r²SCAN predicts that ThPtSi (thorium platinum silicide) (space group I41md) has an average volume per atom of 21 Å3/atom. r²SCAN gives intermetallic RhZn2 (space group I41/amd) a ρ of 9.54 g/cm3, a decomposition energy ΔEd (compound minus competing phases) of 27 meV per atom, an E_coh per atom of 3.20 eV/atom and a DOS at EF of 0.35 per eV per atom.